DFT results

RPBE on r2SCAN geometries predicts that Ga migration by the vacancy mechanism in RuTi (Pm-3m) (on Ru's site, paired with a vacancy of Ru, rich limits set by the pure elements or spontaneous vacancies, ignoring other compounds) (remark: the same calculation in r2SCAN missed its lab check; an upper bound; diffusion in real samples may be far faster) has an activation energy of diffusion with equilibrium vacancies, Ru-rich of 6.33 eV and an activation energy of diffusion with equilibrium vacancies, Ti-rich of 4.85 eV.
r2SCAN on HSE06 geometries predicts that the F-F pair (F_O–F_O) in rutile (titanium dioxide) (charge +1, spin 1/2, about C1 symmetry, nucleus: O with 3 Ti at 1.88 to 2.03 Å, 2.03 Å from the atom with the most spin) (remark: this charge is never the stable one; in a test radical the isotropic part was over 25% off the all-electron value) has an a_iso(¹⁷O) of 3.73 MHz and a uniaxial hyperfine constant b of the oxygen-17 nucleus (A∥ = a + 2b) of -1.89 MHz.